DFT results

polar orthorhombic (Pca21) ZrO2 with Ga on 3.12% of the cation sites and F on 1.56% of the anion sites (stress-free, one quasi-random Zr31GaO63F cell, single domain, axis 1 the long one and 3 along the polarization as counted from fluorite) was studied in r²SCAN (remark: not checked against measurements), where its piezoelectric strain coefficient d33 equals -1.8 pm/V, its piezoelectric strain coefficient d31 equals -4.9 pm/V, its piezoelectric strain coefficient d32 equals -2.9 pm/V, its piezoelectric strain coefficient d15 equals -5.0 pm/V, its piezoelectric strain coefficient d24 equals 9.5 pm/V and its thin-film piezoelectric coefficient d33,f along c, substrate-clamped equals -4.00 pm/V.
Sr-substituted wurtzite ZnO (25% cation-site substitution) (stress-free, one quasi-random Zn36Sr12O48 cell, single domain) was studied in r2SCAN+rVV10 (remark: this method missed its lab check; uncertain, as one strain is very soft), where its piezoelectric strain coefficient d33 equals 23.9 pm/V, its piezoelectric strain coefficient d31 equals -12.7 pm/V and its piezoelectric strain coefficient d15 equals -25.3 pm/V.
wz-AlN:In,Gd with 12.5% In and 12.5% Gd as percentages of all cation sites (stress-free, one quasi-random Al36In6Gd6N48 cell, single domain) was studied in r2SCAN+rVV10 (remark: this method missed its lab check), where its piezoelectric strain coefficient d33 equals 8.1 pm/V, its piezoelectric strain coefficient d31 equals -3.6 pm/V, its piezoelectric strain coefficient d15 equals -4.7 pm/V and its thin-film piezoelectric coefficient d33,f along c, substrate-clamped equals 5.35 pm/V.
Within PBEsol, Sc-substituted wurtzite AlN (27.1% cation-site substitution) (stress-free, one quasi-random Al35Sc13N48 cell, single domain) is found to have a piezoelectric strain coefficient d33 of 19.4 pm/V, a piezoelectric strain coefficient d31 of -7.2 pm/V, a piezoelectric strain coefficient d15 of -2.8 pm/V and a thin-film piezoelectric coefficient d33,f along c, substrate-clamped of 10.87 pm/V.
Within PBEsol, Ce-doped polar orthorhombic HfO2 (Pca2₁) with Ce on 9.38% of cation sites (stress-free, one quasi-random Hf29Ce3O64 cell, single domain, axis 1 the long one and 3 along the polarization as counted from fluorite) (remark: not checked against measurements) is found to have a piezoelectric strain coefficient d33 of -2.6 pm/V, a piezoelectric strain coefficient d31 of -2.4 pm/V, a piezoelectric strain coefficient d32 of -1.6 pm/V, a piezoelectric strain coefficient d15 of -2.1 pm/V, a piezoelectric strain coefficient d24 of 8.1 pm/V and a thin-film piezoelectric coefficient d33,f along c, substrate-clamped of -3.90 pm/V.
Within LDA, wz-AlN:Zn,Zr with 8.33% Zn and 8.33% Zr as percentages of all cation sites (stress-free, one quasi-random Al40Zn4Zr4N48 cell, single domain) (remark: the same calculation in r2SCAN+rVV10 missed its lab check) is found to have a piezoelectric strain coefficient d33 of 9.2 pm/V, a piezoelectric strain coefficient d31 of -3.7 pm/V, a piezoelectric strain coefficient d15 of -3.8 pm/V and a thin-film piezoelectric coefficient d33,f along c, substrate-clamped of 6.27 pm/V.
Within LDA, wz-GaN:Mg,Mo with 6.25% Mg and 2.08% Mo as percentages of all cation sites (stress-free, one quasi-random Ga44Mg3MoN48 cell, single domain) (remark: the same calculation in r2SCAN+rVV10 missed its lab check) is found to have a piezoelectric strain coefficient d33 of 3.4 pm/V, a piezoelectric strain coefficient d31 of -1.7 pm/V, a piezoelectric strain coefficient d15 of -3.4 pm/V and a thin-film piezoelectric coefficient d33,f along c, substrate-clamped of 2.48 pm/V.
polar orthorhombic (space group No. 29) Hf0.5Zr0.5O2 co-substituted with Al (6.25% of cation sites) and Y (6.25% of cation sites) plus compensating O-site vacancies (3.12% of O sites) (stress-free, one quasi-random Hf14Zr14Al2Y2O62 cell, single domain, axis 1 the long one and 3 along the polarization as counted from fluorite) was studied in r²SCAN (remark: not checked against measurements; uncertain, as one strain is very soft), where its piezoelectric strain coefficient d33 equals -3.3 pm/V, its piezoelectric strain coefficient d31 equals 0.2 pm/V, its piezoelectric strain coefficient d32 equals -3.1 pm/V, its piezoelectric strain coefficient d15 equals -4.7 pm/V and its piezoelectric strain coefficient d24 equals 23.0 pm/V.
Within HSE06, polar orthorhombic (space group No. 29) HfO2 co-substituted with Gd (6.25% of cation sites) and Ce (3.12% of cation sites) plus compensating O-site vacancies (1.56% of O sites) (stress-free, one quasi-random Hf29Gd2CeO63 cell, single domain, axis 1 the long one and 3 along the polarization as counted from fluorite) (remark: not checked against measurements) is found to have a piezoelectric strain coefficient d33 of -1.6 pm/V, a piezoelectric strain coefficient d31 of -3.4 pm/V, a piezoelectric strain coefficient d32 of -1.7 pm/V, a piezoelectric strain coefficient d15 of -3.1 pm/V, a piezoelectric strain coefficient d24 of 6.1 pm/V and a thin-film piezoelectric coefficient d33,f along c, substrate-clamped of -3.14 pm/V.
Er-substituted wurtzite AlN (50% cation-site substitution) (stress-free, one quasi-random Al24Er24N48 cell, single domain) was studied in r²SCAN (remark: the same calculation in r2SCAN+rVV10 missed its lab check), where its piezoelectric strain coefficient d33 equals 31.9 pm/V, its piezoelectric strain coefficient d31 equals -12.9 pm/V, its piezoelectric strain coefficient d15 equals -2.9 pm/V and its thin-film piezoelectric coefficient d33,f along c, substrate-clamped equals 14.38 pm/V.
wurtzite GaN with Zn on 25% of the cation sites and Si on 25% of the cation sites (stress-free, one quasi-random Ga24Zn12Si12N48 cell, single domain) was studied in r2SCAN+rVV10 (remark: this method missed its lab check), where its piezoelectric strain coefficient d33 equals 2.7 pm/V, its piezoelectric strain coefficient d31 equals -1.4 pm/V, its piezoelectric strain coefficient d15 equals -3.0 pm/V and its thin-film piezoelectric coefficient d33,f along c, substrate-clamped equals 1.98 pm/V.
w-AlN:(Ti,C) with Ti substituting 8.33% of cations and C substituting 8.33% of anions (stress-free, one quasi-random Al44Ti4C4N44 cell, single domain) was studied in r2SCAN+rVV10 (remark: this method missed its lab check), where its piezoelectric strain coefficient d33 equals 7.3 pm/V, its piezoelectric strain coefficient d31 equals -2.8 pm/V, its piezoelectric strain coefficient d15 equals -2.1 pm/V and its thin-film piezoelectric coefficient d33,f along c, substrate-clamped equals 5.36 pm/V.